Simulation summary

| Crystal | Symmetry | Case | Functional | Average nearest-neighbor distance [Å] | Shortest Rb–X distance (X in the first shell) [Å] | Longest Rb–neighbour distance in the first coordination sphere [Å] |
|---|---|---|---|---|---|---|
| monoclinic Rb4PdPtC4 | C2/m | +3% [010]/[100] shear strain | DFT (PBEsol) | 2.150 | 3.114 | 3.935 |